r²SCAN, against HSE06's band edges gives zirconium substituting for tantalum in K4BaTa6Si4O26 (Amm2) a deepest defect transition level, from the nearer of the VBM and CBM of 1.06 eV and a dopant acceptor ionization energy EA − EV of 1.06 eV.